First-principles data

## Co(CH2CHCH2)(CO)3* → Co(CH2CHCH)(CO)3* + H* on Co-precovered Co/Si-terminated CoSi(100) (20.5 Co/nm²), 1.56 nm² cell
harmonic transition-state theory on r2SCAN+rVV10//rev-vdW-DF2 results
remark: the same calculation in rev-vdW-DF2 missed its lab check on clean surfaces' barriers; the energy of spin polarization is rev-vdW-DF2's; DFT didn't follow the whole path; the slab's lower magnetic state isn't used; may be too fast, as any rise to the separated fragments isn't counted
log10 of the reactive uptake coefficient per gas-surface collision at T = 300 °C: 0.0

## Ni3Si (Pm-3m, No. 221), I interstitial (I_i), another low site, I takes a site of Si and pushes that atom out, I next to 12 Ni, host Si/Ni displaced off the lattice sites, 0.02 Å from the nearest ideal Si site
DFT (r2SCAN) results
shortest iodine-nickel distance: 2.45 Å
I displacement from the center of the nearest Ni vacancy: 4.2 Å

## elementary step CH3CH2OH* → CH3CHOH* + H* on Rh(111) precovered with 1.9 cyclopentadienyl groups per nm², 1.57 nm² cell
RPBE//rev-vdW-DF2 results
remark: any barrier to entering the layer is left out
transition-state energy relative to the gas-phase reactant: 1.00 eV

## monolayer h-BN under 1.5% of biaxial tension
r2SCAN+rVV10 results
remark: a thin slab's edges, which may be those of its other face
valence band maximum relative to the vacuum level: -6.10 eV
conduction band minimum relative to the vacuum level: -0.86 eV

## silicon-germanium bond oxidation by an aqueous etchant of H2O2 plus NH3 in the SiH2(OH)-GeH3 cluster used to model SiGe, 3 further explicit waters, etchant at 1 mol/L, its parts already together, multistep oxidation
ωB97M-V/SMD//B3LYP-D4 results
remark: this method missed its lab check; ωB97M-V's barriers for Ge and SiGe are far above those from measured etch rates
Gibbs free energy barrier at 25 °C (largest rise from the reactants or any preceding minimum): 45.6 kJ mol⁻¹
log10 of the Eyring rate constant per bond (s⁻¹) at 25 °C and 1 M preassociated etchant: 4.8

## amorphous In-Ga-Zn oxide (In:Ga:Zn = 1:3:2), Ga atom (bonded to 4 O; 3.00 Å from the defect) at interstitial H (charge -1; as a hydroxyl; nearest metals Ga at 2.4 Å, Zn at 2.4 Å, In at 2.7 Å, Ga at 3.0 Å and Ga at 3.0 Å)
DFT (r2SCAN) results
remark: such values missed their lab check; a learned potential made the glass; metals trap two of the electrons, and in HSE06 such forms are almost never as stable as charge +1
nuclear quadrupole coupling constant C_Q of ⁷¹Ga: -17.2 MHz
asymmetry parameter η of the electric field gradient tensor: 0.84

## ordered GeSe0.75S0.25 (P-1, No. 2), substitutional Bi impurity at the Se site (Bi_Se), an ordered alloy, on the 2i site with 3 Ge neighbours at a mean 2.57 Å
r2SCAN+rVV10 with HSE06 band edges results
remark: spin-orbit coupling matters here, and is left out; this method missed its lab check
(−1/0) CTL above the VBM: 0.32 eV
(−1/0) CTL below the CBM: 1.14 eV

## adsorbate-free Au(111), etch step Cl2(g) → Cl (on 2 Au) + Cl (on 3 Au) (Cl2 breaking its Cl-Cl bond), 1.16 nm² cell
RPBE//r2SCAN+rVV10 results
remark: not checked against measurements; a structure isn't fully relaxed
reaction barrier with respect to the path's starting point: 0.07 eV
apparent activation barrier relative to the separated reactants: 0.13 eV
reverse activation energy: 1.26 eV
overall barrier (largest rise from any state to a later one): 0.13 eV

## monoclinic ZrO2 (P21/c), F on O's site next to N on O's site, charge -1, spin 1/2, on the O site with 4 Zr at a mean 2.21 Å and the O site with 3 Zr at a mean 2.09 Å, about C1 symmetry, nucleus: N with 4 Zr at 2.11 to 2.22 Å, part of the defect, 4.58 Å from the atom with the most spin
hybrid DFT (HSE06) results
¹⁴N HFC principal value A_ii (lowest in magnitude): 0.03 MHz
intermediate-magnitude principal value of the ¹⁴N hyperfine tensor: 0.09 MHz
largest-magnitude principal value of the ¹⁴N hyperfine tensor: 0.25 MHz
part of the ¹⁴N hyperfine constant a_iso due to core-electron spin polarization: -0.02 MHz

## the gas-phase protolysis WBr5 + HN(CH3)2 → W(N(CH3)2)Br4 + HBr
transition-state theory with Eckart tunneling on ωB97M-V//ωB97X-D3(BJ) results
remark: this method missed its lab check on rates; strong spin-orbit coupling is left out
common logarithm of the high-pressure limiting rate coefficient in cm³ molecule⁻¹ s⁻¹ at 100 °C: -18.5
common logarithm of the high-pressure limiting rate coefficient in cm³ molecule⁻¹ s⁻¹ at 200 °C: -17.8
common logarithm of the high-pressure limiting rate coefficient in cm³ molecule⁻¹ s⁻¹ at 300 °C: -17.3
common logarithm of the high-pressure limiting rate coefficient in cm³ molecule⁻¹ s⁻¹ at 400 °C: -16.9

## clean c-TaN(100) with a distorted structure, surface Ta atom (bonded to 4 N, and to C of the adsorbate; 0.7 Å below the adsorbate-free surface's top heavy atom; one of 2 alike) beside reacted CF2 (split into C (on N and Ta) and 2 × F (on Ta)), coverage 0.65 per nm²
PBEsol ΔSCF on r2SCAN+rVV10 geometries results
remark: its lab check passed, but had no case like this; the thin slab distorts; the surface is metastable, as it has a lower form; the slab is probably too thin, so it may be 0.4 eV off; other products may be lower
Ta 4f7/2 binding energy shift relative to the substrate peak: -0.44 eV

## amorphous SiO2 with a surface fluorine density of 4.1 nm⁻², C atom (bonded to 2 H and 2 C) of intact adsorbed (3-aminopropyl)triethoxysilane, coverage 0.69 per nm²
r2SCAN ΔSCF on r2SCAN+rVV10 geometries results
remark: not checked against measurements; one small patch, and a learned potential made the glass; the surface is metastable, as it has a lower form
core-level C 1s binding-energy shift (relative to C bonded to 2 H and 2 C in gaseous APTES): 0.53 eV
initial-state part of the C 1s shift (relative to C bonded to 2 H and 2 C in gaseous APTES): 1.37 eV
final-state (screening) part of the C 1s shift (relative to C bonded to 2 H and 2 C in gaseous APTES): -0.84 eV